crystal, system, theory, remark, O 1s BE shift (initial state only) vs. mean O BE of the defect-free film [eV], change in the atom's initial-state O 1s binding energy on introducing the defect [eV]
amorphous In-Ga-Zn oxide (In:Ga:Zn = 4:1:1), "O atom (bonded to 2 In, 1 Ga and 1 Zn; 3.58 Å from the defect) at interstitial H (charge +1; as a hydroxyl; nearest metals In at 2.4 Å, In at 2.8 Å, In at 2.8 Å, In at 2.9 Å and Ga at 3.0 Å)", r²SCAN, "not checked against measurements; a learned potential made the glass; without the cell's charged background, about 0.2 eV higher per unit of positive charge; with the core hole its sign may differ", 0.17, -0.01
amorphous InGaZnO4 quenched at 270 K/ps, "O atom (bonded to 1 In, 1 Ga and 1 Zn; 3.34 Å from the defect) at an O vacancy (charge +2; the missing O was bonded to 1 In, 1 Ga and 2 Zn; nearest metals In at 2.2 Å, Ga at 2.4 Å, Zn at 2.4 Å, Zn at 2.5 Å and In at 3.6 Å)", r²SCAN, "not checked against measurements; a learned potential made the glass; without the cell's charged background, about 0.2 eV higher per unit of positive charge; with the core hole its sign may differ", 0.36, 0.00
amorphous In-Ga-Zn oxide (In:Ga:Zn = 1:2:1), "O atom (bonded to 1 In and 2 Ga; 3.64 Å from the defect) (the lower in shift of 2 such) at interstitial H (charge -1; as a hydroxyl; nearest metals Ga at 2.5 Å, Ga at 2.6 Å, Zn at 2.6 Å, In at 2.8 Å and Ga at 2.8 Å)", r²SCAN, "not checked against measurements; a learned potential made the glass; it may ionize in a larger cell; metals trap two of the electrons, and in HSE06 such forms are almost never as stable as charge +1; without the cell's charged background, about 0.2 eV higher per unit of positive charge; with the core hole its sign may differ", 0.03, -0.26
a-InGaZnO (In:Ga:Zn = 2:1:1), "O atom (bonded to 2 In and 2 Zn; 2.37 Å from the defect) at an O vacancy (charge +2; the missing O was bonded to 2 In and 1 Zn; nearest metals In at 2.2 Å, Zn at 2.4 Å, In at 2.4 Å, In at 3.1 Å and Zn at 3.2 Å)", r²SCAN, "not checked against measurements; a learned potential made the glass; without the cell's charged background, about 0.2 eV higher per unit of positive charge; with the core hole its sign may differ", 0.42, 0.24
a-InGaZnO (In:Ga:Zn = 5:1:3), "O atom (bonded to 3 In and 1 Zn; 3.59 Å from the defect) at an O vacancy (charge +2; the missing O was bonded to 3 In and 1 Zn; nearest metals In at 2.3 Å, In at 2.3 Å, Zn at 2.6 Å, In at 2.6 Å and In at 3.7 Å)", r²SCAN, "not checked against measurements; a learned potential made the glass; without the cell's charged background, about 0.2 eV higher per unit of positive charge; with the core hole its sign may differ", 0.08, 0.10
a-InGaZnO (In:Ga:Zn = 1:1:2), "O atom (bonded to 2 In and 2 Zn; 2.96 Å from the defect) at an O vacancy holding one H (charge -1; as H on metal; the missing O was bonded to 1 In and 2 Zn; nearest metals Zn at 1.9 Å, Zn at 2.3 Å, Zn at 2.9 Å, In at 2.9 Å and Zn at 3.3 Å)", r²SCAN, "not checked against measurements; a learned potential made the glass; it may ionize in a larger cell; metals trap two of the electrons, and in HSE06 such forms are almost never as stable as charge +1; includes a lasting rearrangement of the glass; without the cell's charged background, about 0.2 eV higher per unit of positive charge; with the core hole its sign may differ", -0.04, 0.12
amorphous In-Ga-Zn oxide (In:Ga:Zn = 4:2:3), "O atom (of a hydroxyl; neighbours In at 2.11 Å (which has 6 O), Zn at 2.17 Å (5 O), In at 2.27 Å (6 O); H at 1.003 Å; 1.0 Å from the defect) at interstitial H (charge -1; as a hydroxyl; nearest metals In at 2.6 Å, In at 2.8 Å, Zn at 2.8 Å, In at 2.9 Å and Zn at 3.0 Å)", r²SCAN, "not checked against measurements; a learned potential made the glass; it may ionize in a larger cell; metals trap two of the electrons, and in HSE06 such forms are almost never as stable as charge +1; without the cell's charged background, about 0.2 eV higher per unit of positive charge; with the core hole its sign may differ", 0.06, 0.45
amorphous ternary oxide containing gallium and zinc in a mole ratio of 1 to 1, "O atom (bonded to 1 Ga and 2 Zn; 2.67 Å from the defect) at interstitial H (charge -1; as H on metal; nearest metals Zn at 1.6 Å, Zn at 1.9 Å, Ga at 2.2 Å, Ga at 3.0 Å and Ga at 3.1 Å)", r²SCAN, "not checked against measurements; a learned potential made the glass; usually not the lowest form at this charge; without the cell's charged background, about 0.2 eV higher per unit of positive charge; with the core hole its sign may differ", -0.38, -0.10
a-InGaZnO (In:Ga:Zn = 1:3:2), "O atom (bonded to 2 Ga and 1 Zn; 3.65 Å from the defect) at interstitial H (charge +1; as a hydroxyl; nearest metals Zn at 2.5 Å, In at 2.5 Å, Ga at 2.5 Å, Zn at 2.6 Å and In at 2.7 Å)", r²SCAN, "not checked against measurements; a learned potential made the glass; without the cell's charged background, about 0.2 eV higher per unit of positive charge; with the core hole its sign may differ", 0.60, -0.05
amorphous In-Ga-Zn oxide (In:Ga:Zn = 3:1:2), "O atom (bonded to 2 In and 2 Ga; 2.99 Å from the defect) at interstitial H (charge -1; as H on metal; nearest metals Zn at 1.6 Å, In at 2.1 Å, Zn at 2.6 Å, Zn at 2.7 Å and Zn at 3.1 Å)", r²SCAN, "not checked against measurements; a learned potential made the glass; usually not the lowest form at this charge; without the cell's charged background, about 0.2 eV higher per unit of positive charge; with the core hole its sign may differ", 0.10, -0.08
amorphous In-Ga-Zn oxide (In:Ga:Zn = 1:3:6), "O atom (bonded to 1 Ga and 2 Zn; to 1 Ga and 3 Zn without the defect; 3.91 Å from the defect) at interstitial H (charge +1; as a hydroxyl; nearest metals Ga at 2.4 Å, In at 2.6 Å, In at 2.6 Å, Zn at 2.7 Å and Zn at 2.9 Å)", r²SCAN, "not checked against measurements; a learned potential made the glass; without the cell's charged background, about 0.2 eV higher per unit of positive charge; with the core hole its sign may differ", -0.14, 0.07
a-InGaZnO (In:Ga:Zn = 2:1:2), "O atom (bonded to 2 In and 2 Zn; 3.24 Å from the defect) at an O vacancy holding one H (charge +1; as H on metal; the missing O was bonded to 3 In; nearest metals In at 2.1 Å, In at 2.1 Å, In at 2.6 Å, In at 3.3 Å and Zn at 3.5 Å)", r²SCAN, "not checked against measurements; a learned potential made the glass; without the cell's charged background, about 0.2 eV higher per unit of positive charge; with the core hole its sign may differ", -0.33, 0.02
amorphous ternary oxide containing indium and gallium in a mole ratio of 1 to 1, "O atom (bonded to 2 In and 1 Ga; 3.18 Å from the defect) at an O vacancy (charge +2; the missing O was bonded to 3 In and 1 Ga; nearest metals Ga at 2.0 Å, In at 2.3 Å, In at 2.5 Å, In at 2.7 Å and In at 3.3 Å)", r²SCAN, "not checked against measurements; a learned potential made the glass; without the cell's charged background, about 0.2 eV higher per unit of positive charge; with the core hole its sign may differ", 0.89, 0.34
amorphous Ga2O3, "O atom (bonded to 3 Ga; 3.96 Å from the defect) (the lower in shift of 2 such) at an O vacancy (charge +2; the missing O was bonded to 3 Ga; nearest metals Ga at 1.7 Å, Ga at 2.0 Å, Ga at 2.0 Å, Ga at 3.0 Å and Ga at 3.5 Å)", r²SCAN, "not checked against measurements; a learned potential made the glass; includes a lasting rearrangement of the glass; without the cell's charged background, about 0.2 eV higher per unit of positive charge; with the core hole its sign may differ", -0.27, 0.17
a-InGaZnO (In:Ga:Zn = 3:2:1), "O atom (bonded to 2 Ga and 1 Zn; 2.49 Å from the defect) at an O vacancy (charge 0; the missing O was bonded to 3 In and 1 Ga; nearest metals In at 1.4 Å, Ga at 2.1 Å, In at 2.3 Å, In at 2.6 Å and Zn at 3.3 Å)", r²SCAN, not checked against measurements; a learned potential made the glass; it may ionize in a larger cell; with the core hole its sign may differ, -0.01, 0.36
amorphous ternary oxide containing indium and zinc in a mole ratio of 1 to 1, "O atom (bonded to 2 In and 1 Zn; 2.84 Å from the defect) at interstitial H (charge -1; as H on metal; nearest metals Zn at 1.7 Å, In at 1.8 Å, In at 3.1 Å, Zn at 3.1 Å and In at 3.3 Å)", r²SCAN, "not checked against measurements; a learned potential made the glass; usually not the lowest form at this charge; includes a lasting rearrangement of the glass; without the cell's charged background, about 0.2 eV higher per unit of positive charge; with the core hole its sign may differ", -0.50, 0.20